Calculated properties

gaseous Al(OAc)3, name: tris(acetato)aluminium / binary-encounter-Bethe (BEB) theory on G0W0 levels//ωB97X-D3(BJ) (remark: not checked against measurements) / total electron-impact ionization cross section at 100 eV: 25.1 Å² / total electron-impact ionization cross section at 200 eV: 21.1 Å² / total electron-impact ionization cross section at 500 eV: 12.9 Å² / total electron-impact ionization cross section at 1000 eV: 7.96 Å²
gaseous Sn(OMe)4, name: tetramethoxotin / binary-encounter-Bethe (BEB) theory on G0W0 levels//ωB97X-D3(BJ) (remark: not checked against measurements) / total electron-impact ionization cross section at 100 eV: 22.3 Å² / total electron-impact ionization cross section at 200 eV: 18.3 Å² / total electron-impact ionization cross section at 500 eV: 11.0 Å² / total electron-impact ionization cross section at 1000 eV: 6.70 Å²
gaseous SbO2, name: antimony dioxide / binary-encounter-Bethe (BEB) theory on Hartree-Fock orbitals with an ωB97M-V threshold (remark: not checked against measurements) / total electron-impact ionization cross section at 100 eV: 6.93 Å² / total electron-impact ionization cross section at 200 eV: 5.62 Å² / total electron-impact ionization cross section at 500 eV: 3.37 Å² / total electron-impact ionization cross section at 1000 eV: 2.06 Å²
gaseous SiMe3(nBu), name: butyltrimethylsilane / binary-encounter-Bethe (BEB) theory on G0W0 levels//ωB97X-D3(BJ) (remark: not checked against measurements) / total electron-impact ionization cross section at 100 eV: 24.2 Å² / total electron-impact ionization cross section at 200 eV: 18.8 Å² / total electron-impact ionization cross section at 500 eV: 10.8 Å² / total electron-impact ionization cross section at 1000 eV: 6.48 Å²
gaseous GeCl3(OSiMe3), name: trichloro(trimethylsiloxy)germane / binary-encounter-Bethe (BEB) theory on G0W0 levels//ωB97X-D3(BJ) (remark: not checked against measurements) / total electron-impact ionization cross section at 100 eV: 25.8 Å² / total electron-impact ionization cross section at 200 eV: 20.1 Å² / total electron-impact ionization cross section at 500 eV: 11.6 Å² / total electron-impact ionization cross section at 1000 eV: 6.98 Å²
gaseous WCl5(NH2), name: amidopentachlorotungsten / binary-encounter-Bethe (BEB) theory on G0W0 levels//ωB97X-D3(BJ) (remark: not checked against measurements) / total electron-impact ionization cross section at 100 eV: 24.1 Å² / total electron-impact ionization cross section at 200 eV: 18.7 Å² / total electron-impact ionization cross section at 500 eV: 10.7 Å² / total electron-impact ionization cross section at 1000 eV: 6.45 Å²
gaseous SiH2Br2, name: dibromosilane / binary-encounter-Bethe (BEB) theory on G0W0 levels//ωB97X-D3(BJ) (remark: not checked against measurements) / total electron-impact ionization cross section at 100 eV: 11.4 Å² / total electron-impact ionization cross section at 200 eV: 8.43 Å² / total electron-impact ionization cross section at 500 eV: 4.67 Å² / total electron-impact ionization cross section at 1000 eV: 2.77 Å²
gaseous TaF4(NHtBu), name: (tert-butylamido)tetrafluorotantalum / binary-encounter-Bethe (BEB) theory on G0W0 levels//ωB97X-D3(BJ) (remark: not checked against measurements) / total electron-impact ionization cross section at 100 eV: 21.5 Å² / total electron-impact ionization cross section at 200 eV: 18.3 Å² / total electron-impact ionization cross section at 500 eV: 11.4 Å² / total electron-impact ionization cross section at 1000 eV: 7.06 Å²
gaseous CH2FBr, name: bromofluoromethane / binary-encounter-Bethe (BEB) theory on G0W0 levels//ωB97X-D3(BJ) (remark: not checked against measurements) / total electron-impact ionization cross section at 100 eV: 7.54 Å² / total electron-impact ionization cross section at 200 eV: 6.10 Å² / total electron-impact ionization cross section at 500 eV: 3.64 Å² / total electron-impact ionization cross section at 1000 eV: 2.23 Å²
gaseous VO(OMe)3, name: trimethoxooxovanadium / binary-encounter-Bethe (BEB) theory on G0W0 levels//ωB97X-D3(BJ) (remark: not checked against measurements) / total electron-impact ionization cross section at 100 eV: 19.5 Å² / total electron-impact ionization cross section at 200 eV: 16.3 Å² / total electron-impact ionization cross section at 500 eV: 10.0 Å² / total electron-impact ionization cross section at 1000 eV: 6.18 Å²
gaseous GeH2(OH)2, name: dihydroxygermane / binary-encounter-Bethe (BEB) theory on G0W0 levels//ωB97X-D3(BJ) (remark: not checked against measurements) / total electron-impact ionization cross section at 100 eV: 7.75 Å² / total electron-impact ionization cross section at 200 eV: 6.36 Å² / total electron-impact ionization cross section at 500 eV: 3.83 Å² / total electron-impact ionization cross section at 1000 eV: 2.35 Å²
gaseous SnF4(py), name: tetrafluoro(pyridine)tin / binary-encounter-Bethe (BEB) theory on G0W0 levels//ωB97X-D3(BJ) (remark: not checked against measurements) / total electron-impact ionization cross section at 100 eV: 19.6 Å² / total electron-impact ionization cross section at 200 eV: 16.7 Å² / total electron-impact ionization cross section at 500 eV: 10.4 Å² / total electron-impact ionization cross section at 1000 eV: 6.48 Å²
gaseous RuF2, name: ruthenium difluoride / binary-encounter-Bethe (BEB) theory on G0W0 levels//ωB97X-D3(BJ) (remark: not checked against measurements) / total electron-impact ionization cross section at 100 eV: 7.77 Å² / total electron-impact ionization cross section at 200 eV: 6.87 Å² / total electron-impact ionization cross section at 500 eV: 4.43 Å² / total electron-impact ionization cross section at 1000 eV: 2.79 Å²
gaseous NiCl2(py), name: dichloro(pyridine)nickel / binary-encounter-Bethe (BEB) theory on G0W0 levels//ωB97X-D3(BJ) (remark: not checked against measurements) / total electron-impact ionization cross section at 100 eV: 21.9 Å² / total electron-impact ionization cross section at 200 eV: 18.1 Å² / total electron-impact ionization cross section at 500 eV: 11.1 Å² / total electron-impact ionization cross section at 1000 eV: 6.86 Å²
gaseous RuO2H2, name: dihydridodioxoruthenium / binary-encounter-Bethe (BEB) theory on G0W0 levels//ωB97X-D3(BJ) (remark: not checked against measurements) / total electron-impact ionization cross section at 100 eV: 8.56 Å² / total electron-impact ionization cross section at 200 eV: 7.29 Å² / total electron-impact ionization cross section at 500 eV: 4.55 Å² / total electron-impact ionization cross section at 1000 eV: 2.82 Å²
gaseous GeMe3(OSiH3), name: trimethyl(siloxy)germane / binary-encounter-Bethe (BEB) theory on G0W0 levels//ωB97X-D3(BJ) (remark: not checked against measurements) / total electron-impact ionization cross section at 100 eV: 18.1 Å² / total electron-impact ionization cross section at 200 eV: 14.1 Å² / total electron-impact ionization cross section at 500 eV: 8.15 Å² / total electron-impact ionization cross section at 1000 eV: 4.90 Å²
gaseous TaCl5(NHMe2), name: pentachloro(dimethylamine)tantalum / binary-encounter-Bethe (BEB) theory on G0W0 levels//ωB97X-D3(BJ) (remark: not checked against measurements) / total electron-impact ionization cross section at 100 eV: 29.2 Å² / total electron-impact ionization cross section at 200 eV: 22.7 Å² / total electron-impact ionization cross section at 500 eV: 13.1 Å² / total electron-impact ionization cross section at 1000 eV: 7.85 Å²
gaseous GaCl2I, name: dichloroiodogallium / binary-encounter-Bethe (BEB) theory on G0W0 levels//ωB97X-D3(BJ) (remark: not checked against measurements) / total electron-impact ionization cross section at 100 eV: 13.5 Å² / total electron-impact ionization cross section at 200 eV: 10.5 Å² / total electron-impact ionization cross section at 500 eV: 6.20 Å² / total electron-impact ionization cross section at 1000 eV: 3.81 Å²
gaseous Mg(OH)(hfac), name: (hexafluoroacetylacetonato)(hydroxo)magnesium / binary-encounter-Bethe (BEB) theory on G0W0 levels//ωB97X-D3(BJ) (remark: not checked against measurements) / total electron-impact ionization cross section at 100 eV: 21.9 Å² / total electron-impact ionization cross section at 200 eV: 19.4 Å² / total electron-impact ionization cross section at 500 eV: 12.5 Å² / total electron-impact ionization cross section at 1000 eV: 7.86 Å²
gaseous C2F, name: fluoroethynyl radical / binary-encounter-Bethe (BEB) theory on G0W0 levels//ωB97X-D3(BJ) (remark: not checked against measurements) / total electron-impact ionization cross section at 100 eV: 4.62 Å² / total electron-impact ionization cross section at 200 eV: 3.91 Å² / total electron-impact ionization cross section at 500 eV: 2.42 Å² / total electron-impact ionization cross section at 1000 eV: 1.51 Å²
gaseous AlH3(NHMe2), name: (dimethylamine)trihydridoaluminium / binary-encounter-Bethe (BEB) theory on G0W0 levels//ωB97X-D3(BJ) (remark: not checked against measurements) / total electron-impact ionization cross section at 100 eV: 12.3 Å² / total electron-impact ionization cross section at 200 eV: 9.44 Å² / total electron-impact ionization cross section at 500 eV: 5.40 Å² / total electron-impact ionization cross section at 1000 eV: 3.24 Å²
gaseous GeMe3(OCH2CF3), name: trimethyl(2,2,2-trifluoroethoxy)germane / binary-encounter-Bethe (BEB) theory on G0W0 levels//ωB97X-D3(BJ) (remark: not checked against measurements) / total electron-impact ionization cross section at 100 eV: 21.3 Å² / total electron-impact ionization cross section at 200 eV: 17.7 Å² / total electron-impact ionization cross section at 500 eV: 10.8 Å² / total electron-impact ionization cross section at 1000 eV: 6.68 Å²
gaseous Si(OMe)3(OiPr), name: isopropoxytrimethoxysilane / binary-encounter-Bethe (BEB) theory on G0W0 levels//ωB97X-D3(BJ) (remark: not checked against measurements) / total electron-impact ionization cross section at 100 eV: 26.8 Å² / total electron-impact ionization cross section at 200 eV: 21.9 Å² / total electron-impact ionization cross section at 500 eV: 13.1 Å² / total electron-impact ionization cross section at 1000 eV: 8.01 Å²